| Formula | Space group | System | Functional | Result |
|---|---|---|---|---|
| BaSnZr2O6 | P4/mmm | - | LDA | calculated smallest direct gap 3.093 eV |
| F1 H2 La1 | P6/mmm, no. 191 | +1% uniaxial strain along [11-20] | PBEsol | atomic volume 17 A^3/atom |
| Y2GeSiO7 | Cm | -1% biaxial strain in the (001) plane | PBEsol | maximum first-shell bond length around oxygen 1.753 Å; strain component in the direction normal to (001) 1.129 % |
| Ca1 O6 Pb1 Sn2 | P4/mmm, no. 123 | at 8 GPa | PET-MAD-S 1.6 (machine-learned potential) | atomic volume 13 A^3/atom |
| La3 O6 Sc1 | Cm, no. 8 | - | MACE-MPA-0 (machine-learned potential) | VRH shear modulus G 40.88 GPa; E_VRH 108.9 GPa; Poisson's ratio ν_H in the Hill approximation 0.332; polycrystalline longitudinal sound velocity 5.437 km s⁻¹; aggregate shear-wave velocity V_S 2.727 km s⁻¹; Θ_D (elastic) 355.2 K |
| Ag3 Co3 Sn2 | R3m, no. 160 | - | r2SCAN | magnetic moment 0.6 μB per atom |
| Ga3AlN4 | P3m1 | +1.6% uniaxial strain along [0001] | PBEsol | directional harmonic mean hole mass ⟨1/m_h*⟩⁻¹ 0.504 mₑ; E(ε) − E(0) 3.002 meV per atom; axial stress under uniaxial loading (tensile positive) 5.548 GPa |
| C2 Ta1 W1 | P4/mmm, no. 123 | +1.2% biaxial strain in the (001) plane | PBEsol | mean density of states in a window of roughly ±0.2 eV centred on E_F 0.395 states/eV per atom; Fermi velocity averaged over the Fermi surface 8.498 10⁵ m/s; mean in-plane stress σ_∥ (positive = tensile) 10.13 GPa |